First-principles data

crystal; space group; case; method; remark; conduction band minimum below the vacuum level [eV]
ZrI2; -; sheet; vdW-DF2; -; 4.01
LaPTe; -; (010) film, about 8 Å thick (on the ordered crystal's own axes); r2SCAN; -; 4.33
lead iron tantalum oxide Pb2FeTaO6; I4/m; (100) slab, 11.2 Å film; HSE06; not the ground state; 3.60
SrZrPI; R3m; (11-20) surface, 4.0 Å film; HSE12; -; 2.41